DFT results

HSE predicts that RbTaW2Se6 (#193) has a calculated band gap of 1.53 eV.

LDA gives Zr3Ir4Si4 (#71) a bulk modulus of 234 GPa.

r2SCAN+rVV10 predicts that Lu2O2S (P-3m1) has a bulk modulus of 141 GPa.

r²SCAN gives Sr2La4Al6O16(O2) (#6) a magnetic moment of 0.00 μB/atom.

r2SCAN+rVV10 predicts that RbTcO3 (Pm-3m) has a density of 6.35 g/cm³, an energy above competing phases of 61 meV/atom, a cohesive energy of 4.97 eV/atom and a states at Fermi level of 0.31 per eV per atom.

r²SCAN predicts that ordered Ge0.5Si0.5 (#164) has a magnetic moment of 0.00 μB/atom.

r2SCAN+rVV10 predicts that Al3O4 (#11) (remark: with most of the surface rearranged) has a share of the equilibrium shape on its main form of face of 70 % and a flatness of the equilibrium shape of 3.8.

r2SCANh predicts that a neutral O monovacancy (V_{O}) in scheelite-type BaMoO4 (#88) (O-rich limit) has a formation energy of 5.17 eV.

r²SCAN predicts that RuO2 (#205) has a shear modulus of 159 GPa and a Young's modulus of 399 GPa.

r²SCAN gives Cu24Al7Pb (#225) a density of 8.00 g/cm³, an energy above competing phases of 64 meV/atom, a cohesive energy of 3.91 eV/atom and a states at Fermi level of 0.25 per eV per atom.

r²SCAN gives BeCN2 (P63cm) a shear modulus of 122 GPa and a Young's modulus of 305 GPa.

r²SCAN gives Hf2MoAl3 (#166) a density of 8.47 g/cm³, an energy above competing phases of -7 meV/atom, a cohesive energy of 5.31 eV/atom and a states at Fermi level of 0.61 per eV per atom.

r²SCAN predicts that a (01-18)-oriented surface of Ti7Nb2N9 (#166) has a work function of 3.36 eV.

r2SCAN+rVV10 predicts that LiMgBN2 (#119) has a density of 1.86 g/cm³, an energy above competing phases of -1 meV/atom and a cohesive energy of 4.96 eV/atom. Measurements on LiMgBN2 (tetragonal) find a density of 1.81 g/cm³ (X-ray density).

r2SCAN+rVV10 predicts that the (001) surface of Lu2Ta2W3Re2 (I4/mmm) has a work function of 3.35 eV.

r²SCAN predicts that FeTiMo15S31 (P1) has a volume of 18.5 Å³/atom.